Calculated properties

dielectric-dependent range-separated hybrid r2SCAN run on V on W (substitutional) in a freestanding 2H-WS2 monolayer finished: q at E_F = E_VBM + E_g/2 = -1 e, maximum stable charge state = 1 e, minimum stable defect charge q_min = -1 e
dielectric-dependent range-separated hybrid r2SCAN run on substitutional Nb at the W site in a freestanding 2H-WSe2 monolayer under a tensile biaxial strain of 2% (remark: a charge is only barely stable) finished: q at E_F = E_VBM + E_g/2 = -1 e, maximum stable charge state = 1 e, minimum stable defect charge q_min = -1 e
rev-vdW-DF2 run on isolated selenium adatom on an unsupported 2H-MoS2 monolayer finished: q at E_F = E_VBM + E_g/2 = 0.00 e